Calculated properties

According to r2SCAN+U, SrCrAmO4 (No. 107) has a m_e* (DOS) of 24 m₀, an effective density of states in the conduction band at room temperature of 3e+21 per cm³, an energy difference from the first conduction band to the next with the same spin of 0.01 eV, a m_h of 8.4 m₀, an effective hole mass for density of states calculations of 7.9 m₀ and a 300 K effective density of valence-band states N_V of 5.6e+20 per cm³.